crystal  space group  case  method  remark  specific surface energy [J/m^2]
Y5Au4Al  P4/mmm, no. 123  (101) facet, 7.0 Å thick film  PET-OMat-S (machine-learned potential)  -  1.10
Ca2Ge3O8  C2/m, no. 12  (110) facet, 15.4 Å thick film  SevenNet-l3i5 (machine-learned potential)  -  0.80
LaPdHg  P-62m, no. 189  (10-10) facet, 20.0 Å thick film  rev-vdW-DF2  doubtful: it includes the strain energy of another functional's geometry  1.24
KNaSmTaO5  P4/nmm, no. 129  (100) facet, 11.3 Å thick film  GGA-PBEsol  -  0.76
Fe2Pt3Al  Cmmm  (010) surface, 5.8 Å film  PET-OMat-S (machine-learned potential)  -  1.82
Ti3Mo5  C2/m  (010) surface, 9.0 Å film  EAM (force field)  -  1.85
B2 VRu  Pm-3m, no. 221  (110) facet, 8.4 Å thick film  PET-OMat-S (machine-learned potential)  -  2.20
KLiMnCl6  P312, no. 149  (11-20) facet, 9.3 Å thick film  GGA-PBEsol  -  0.29
MnCoPt2Ni2  P2/m, no. 10  (001) facet, 12.7 Å thick film  HSE  doubtful: it includes the strain energy of another functional's geometry  1.25
AuCu5  Cmmm, no. 65  (100) facet, 5.5 Å thick film  r2SCAN+SOC  -  1.62
Sr2Ca6Ir  Fm-3m, no. 225  (111) facet, 19.5 Å thick film  r2SCAN+SOC  doubtful: it includes the strain energy of another functional's geometry  0.39
Sc3RuPd2  P4/mmm, no. 123  (110) facet, 9.1 Å thick film  PET-OMAD-S (machine-learned potential)  -  1.55
Co2Pt2Cu  Imm2, no. 44  (010) facet, 5.4 Å thick film  HISS  doubtful: it includes the strain energy of another functional's geometry  1.72
Mg3Sc4Rh  P4/mmm  (110) surface, 6.9 Å film  r²SCAN  -  1.18
Mg2MnPd3  P-3m1, no. 164  (10-10) facet, 11.4 Å thick film  SevenNet-l3i5 (machine-learned potential)  not the ground state  1.29
CaNiCN  P4/nmm, no. 129  (100) facet, 8.6 Å thick film  r²SCAN  -  1.53
Sc4Ru2PdGa  R-3m, no. 166  (11-20) facet, 11.4 Å thick film  PET-OMAD-S (machine-learned potential)  -  1.55
LaRuFeSi2  I-4m2, no. 119  (100) facet, 6.2 Å thick film  MACE-MPA-0 (machine-learned potential)  -  1.66
Zr2Nb2C3  C2/m, no. 12  (001) facet, 5.3 Å thick film  r²SCAN  -  2.36
scandium(III) telluride (Sc2Te3)  R-3c, no. 167  (0001) facet, 13.2 Å thick film  HISS+SOC  doubtful: it includes the strain energy of another functional's geometry  0.08
HgZn4S4Se  Imm2, no. 44  (100) facet, 7.8 Å thick film  PET-OMAD-S (machine-learned potential)  -  0.40
CaCuIn  P-62m, no. 189  (10-10) facet, 6.4 Å thick film  HSE  doubtful: it includes the strain energy of another functional's geometry  0.87
Ag5Se2S  Imm2  (100) surface, 4.4 Å film  LDA  doubtful: it includes the strain energy of another functional's geometry  0.28
Fe2CoNi3  P-3m1, no. 164  (10-10) facet, 4.3 Å thick film  HSE  doubtful: it includes the strain energy of another functional's geometry  1.78